First-principles data

1. Ca6Zn5Ga in No. 65, neutral Zn vacancy (site 1 of 3), 36-atom cell, from the pure elements: HSE06 (remark: doubtful: it includes the strain energy of another functional's geometry) E_f 0.59 eV
2. ScInSe2 in No. 160, (11-20) surface plane, 9.6 Å film: LDA electron affinity 4.13 eV
3. MgRh2 in No. 227: r2SCAN formation energy -0.25 eV per atom
4. VCrFe2 in F-43m, (110) surface, 6.0 Å film: PBEsol+DMFT max. long-lived d moment (PM state) 1.437 μ_B, max. d-shell μ_inst 2.278 μ_B, mass enhancement factor 2.564
5. LaZnAl in No. 44, (100) surface plane, 9.2 Å film: PBEsol average DOS within approximately ±0.2 eV of the Fermi level 0.732 states/eV per atom
6. Hg4Ag4Pd in No. 139: PBEsol average DOS within approximately ±0.4 eV of the Fermi level 0.297 states/eV per atom, formation energy referenced to the I4/mmm phases of Hg4Ag5 and Hg4Pd5 -10.06 meV atom⁻¹
7. MnCu4Sn in Cm, neutral Sn vacancy, 36-atom cell, from the pure elements: PET-OMat-S (machine-learned potential) E_f 1.59 eV
8. scheelite-type LuVO4 in No. 88, Ca at the Lu position, 1 in 4: r2SCAN+rVV10 net μ_spin per cell 1 μ_B, largest local spin magnetic moment μ_spin 0.112 μ_B